DFT results

tetragonal NiCoP (space group P4/nmm) by N12 → minimum optical phonon frequency ω$_{min}$ at the Γ point (imaginary modes negative) 127.5 cm⁻¹
orthorhombic InPdTa (space group Cmcm) by PBEsol → minimum optical phonon frequency ω$_{min}$ at the Γ point (imaginary modes negative) 96.06 cm⁻¹, electron-phonon coupling parameter 0.310, electron MFP at 300 K 6.445 nm
rock-salt TiC (space group Fm-3m), +2% uniaxial strain along [111] by GFN1-xTB (tight binding) → minimum optical phonon frequency ω$_{min}$ at the Γ point (imaginary modes negative) 368.1 cm⁻¹
Cu2GeTe3 (space group Imm2), +2% biaxial strain in the (010) plane, other dimensions held by r2SCAN → minimum optical phonon frequency ω$_{min}$ at the Γ point (imaginary modes negative) 51.09 cm⁻¹
rhombohedral AlCuPdBa (space group R3m) by PBEsol → minimum optical phonon frequency ω$_{min}$ at the Γ point (imaginary modes negative) 46.97 cm⁻¹
C49 HfSi$_2$, at 16 GPa by PBEsol → minimum optical phonon frequency ω$_{min}$ at the Γ point (imaginary modes negative) 137.9 cm⁻¹
Tl2CdSnTe4 (space group I-42m) by r2SCAN → minimum optical phonon frequency ω$_{min}$ at the Γ point (imaginary modes negative) 15.07 cm⁻¹
Co2NiCu3Sn6 (space group R-3), at 12 GPa by PET-OMAD-S (machine-learned potential) → minimum optical phonon frequency ω$_{min}$ at the Γ point (imaginary modes negative) 81.18 cm⁻¹
Mg2ZnO3 (space group Immm), at 4 GPa by PBEsol → minimum optical phonon frequency ω$_{min}$ at the Γ point (imaginary modes negative) 167.7 cm⁻¹, Tr(κ$_L$)/3 at 300 K 20.62 W/m-K, isotropic average of the lattice thermal conductivity tensor at 300 K in the absence of isotopic disorder 21.21 W/m-K
trigonal Zn$_5$Mg$_3$S$_7$Se (space group P3m1) by r2SCAN → minimum optical phonon frequency ω$_{min}$ at the Γ point (imaginary modes negative) 27.22 cm⁻¹, Tr(κ$_L$)/3 at 300 K 11.26 W/m-K, κ$_L$ (⊥ c, 300 K) 13.45 W/m-K, c-axis κ$_{lat}$ at 300 K 6.880 W/m-K, isotropic average of the lattice thermal conductivity tensor at 300 K in the absence of isotopic disorder 11.71 W/m-K
tetragonal Ir$_7$Ag (space group P4/mmm) by r2SCAN → minimum optical phonon frequency ω$_{min}$ at the Γ point (imaginary modes negative) 51.75 cm⁻¹
rhombohedral SnB$_2$TiS$_6$ (space group R-3), +1% biaxial strain in the (0001) plane by r2SCAN → minimum optical phonon frequency ω$_{min}$ at the Γ point (imaginary modes negative) 47.69 cm⁻¹
tetragonal SnGe$_2$SiS$_8$ (space group P-4) by MACE-MPA-0 (machine-learned potential) → minimum optical phonon frequency ω$_{min}$ at the Γ point (imaginary modes negative) 55.73 cm⁻¹
orthorhombic Hg$_4$CdS$_2$Se$_3$ (space group Imm2) by PBEsol → minimum optical phonon frequency ω$_{min}$ at the Γ point (imaginary modes negative) 18.69 cm⁻¹
SiO2 (space group P6322), +2.4% uniaxial strain along [0001] by HSE06 → minimum optical phonon frequency ω$_{min}$ at the Γ point (imaginary modes negative) 41.68 cm⁻¹
rhombohedral W$_2$Ta$_3$ (space group R-3m) by PET-OMat-S (machine-learned potential) → minimum optical phonon frequency ω$_{min}$ at the Γ point (imaginary modes negative) 135.6 cm⁻¹
rhombohedral Al$_3$GaN$_4$ (space group R-3m), -0.75% uniaxial strain along [1-100] by r2SCAN → minimum optical phonon frequency ω$_{min}$ at the Γ point (imaginary modes negative) 152.9 cm⁻¹, Tr(κ$_L$)/3 at 300 K 22.19 W/m-K, κ$_L$ (⊥ c, 300 K) 26.47 W/m-K, c-axis κ$_{lat}$ at 300 K 13.62 W/m-K, isotropic average of the lattice thermal conductivity tensor at 300 K in the absence of isotopic disorder 22.35 W/m-K
SrAl2HfO6 (space group R3) by PBEsol → minimum optical phonon frequency ω$_{min}$ at the Γ point (imaginary modes negative) 145.9 cm⁻¹, one-third of the trace of the high-frequency dielectric tensor 4.060, orientationally averaged refractive index in the long-wavelength limit 2.015, extraordinary minus ordinary refractive index -0.053
rhombohedral Al$_3$InP$_2$As$_2$ (space group R3m), at 2 GPa by PBEsol → minimum optical phonon frequency ω$_{min}$ at the Γ point (imaginary modes negative) 48.05 cm⁻¹, one-third of the trace of the high-frequency dielectric tensor 9.421, orientationally averaged refractive index in the long-wavelength limit 3.069, extraordinary minus ordinary refractive index 0.026
Cd5Hg2S6Se (space group Imm2), +1% uniaxial strain along [100] by Stillinger-Weber (force field) → minimum optical phonon frequency ω$_{min}$ at the Γ point (imaginary modes negative) 40.13 cm⁻¹
TaWGeSi3 (space group P4mm), +1.6% biaxial strain in the (100) plane, other dimensions held by PBEsol → minimum optical phonon frequency ω$_{min}$ at the Γ point (imaginary modes negative) 130.0 cm⁻¹
rhombohedral Sn$_2$NaAgCl$_6$ (space group R3) by PET-MAD-S 1.6 (machine-learned potential) → minimum optical phonon frequency ω$_{min}$ at the Γ point (imaginary modes negative) 38.14 cm⁻¹
Sc4InGaN6 (space group C2/m) by PET-OMat-S (machine-learned potential) → minimum optical phonon frequency ω$_{min}$ at the Γ point (imaginary modes negative) 101.9 cm⁻¹
Zr2MoAu (space group P4/mmm) by HSE06 → minimum optical phonon frequency ω$_{min}$ at the Γ point (imaginary modes negative) 91.08 cm⁻¹
1T-HfS$_2$, +4.5% shear strain between [1-100] and [11-20] by r²SCAN+D3(BJ) → minimum optical phonon frequency ω$_{min}$ at the Γ point (imaginary modes negative) 148.9 cm⁻¹, Tr(κ$_L$)/3 at 300 K 13.22 W/m-K, κ$_L$ (⊥ c, 300 K) 18.41 W/m-K, isotropic average of the lattice thermal conductivity tensor at 300 K in the absence of isotopic disorder 13.32 W/m-K
tetragonal CdRb$_3$H$_5$ (space group I4/mcm), on the lattice of Cs3CdH5 by r2SCAN → minimum optical phonon frequency ω$_{min}$ at the Γ point (imaginary modes negative) 15.51 cm⁻¹, one-third of the trace of the high-frequency dielectric tensor 2.743, orientationally averaged refractive index in the long-wavelength limit 1.656, extraordinary minus ordinary refractive index 0.025
hexagonal MoZnN$_2$ (space group P6$_3$/mmc), -0.75% biaxial strain in the (10-10) plane by HSE06 → minimum optical phonon frequency ω$_{min}$ at the Γ point (imaginary modes negative) 80.29 cm⁻¹
epsilon-InSe (space group P-6m2), +1.12% shear strain between [1-100] and [0001] by r²SCAN+D3(BJ) → minimum optical phonon frequency ω$_{min}$ at the Γ point (imaginary modes negative) 17.34 cm⁻¹
Ba3CaSe4 (space group P4/mmm), -1.5% uniaxial strain along [110] by r2SCAN → minimum optical phonon frequency ω$_{min}$ at the Γ point (imaginary modes negative) 38.14 cm⁻¹, one-third of the trace of the high-frequency dielectric tensor 4.872, orientationally averaged refractive index in the long-wavelength limit 2.207
trigonal In$_2$AuNi (space group P-3m1) by HSE06 → minimum optical phonon frequency ω$_{min}$ at the Γ point (imaginary modes negative) 102.7 cm⁻¹
cubic GaMn$_2$Re (space group Fm-3m) by HSE06 (remark: doubtful: the cells may be in different spin or electronic states, so their differences needn't come from the stated change) → minimum optical phonon frequency ω$_{min}$ at the Γ point (imaginary modes negative) 71.87 cm⁻¹
orthorhombic Sn$_2$Pb$_2$CdTe$_5$ (space group Imm2), on the lattice of MgPb2Sn2Te5 by r2SCAN → minimum optical phonon frequency ω$_{min}$ at the Γ point (imaginary modes negative) -38.77 cm⁻¹